Calculated properties

compound  system  method  remark  average length of the stretching bonds [angstrom]  k∥ (Cartesian, interatomic, along the bond) [eV/Å²]  participation of the named motion in the band [%]
amorphous SiO2 with 4.1 OH per nm²  band of the Si-O stretch of OH bonded to Hf and Si (mixed with the torsion of OH bonded to Si; 2 modes per cell) at the reacting site before the step O-H* + O-Hf(OH)3* → (O)2Hf(OH)2* + H2O (earlier: HfCl4 binds at O-H and loses Cl as HCl, then H2O replaces the grafted group's Cl with OH, releasing HCl (three times)), 1.5 nm² cell  r2SCAN+rVV10  one small patch, and a learned potential made the glass  1.643  23.2  43